Simulation summary

mTASK run on CdSnS [No. 11] finished: D(E) averaged from about 0.2 eV below to about 0.2 eV above EF = 0.209 states/eV per atom
r²SCAN+D3(BJ) run on TaNb2MoS8 [No. 187], +3% uniaxial strain parallel to [1-100] finished: a-axis length = 3.354 Å, unit-cell parameter c = 24.37 Å, ρ_calc = 5.130 g/cm^3, ⟨dNN⟩ = 2.452 Å, shortest Mo nearest-neighbour distance = 2.427 Å, largest Mo–ligand distance in the first coordination shell = 2.460 Å